First-principles data

compound & case & functional & remark & core-level Zn 2p3/2 binding-energy shift (relative to the substrate's own line) [eV] \\
\hline
hydroxylated w-ZnO(0001) with a bridging OH coverage of 5.6 nm⁻² & surface Zn atom (bonded to 4 O; 1.3 Å below the adsorbate-free surface's top heavy atom) beside intact adsorbed H2S, coverage 0.92 × 10¹⁴ cm⁻² & PBEsol ΔSCF on r²SCAN+rVV10 geometries & its lab check passed, but had no case like this; the slab has an unscreened polarization field; the slab's own field lowers the top's lines by roughly 0.2 eV against the substrate's; at best metastable, as a reacted form is lower; a bond of the surface opens & 0.56 \\